Computed values

* *RuOF → *RuF + *O on Ru(0001) predosed with nitrogen to 5.9 atoms nm⁻², lateral cell area: 1.02 nm²: rev-vdW-DF2 ruthenium-oxygen distance in the activated complex (bond being broken) 2.23 angstrom, absolute value of the transition-state imaginary frequency, frozen slab 52 cm^-1, q_ads(TS), net Bader charge -0.42 e, E_ZPE(TS) − E_ZPE(IS) -0.01 eV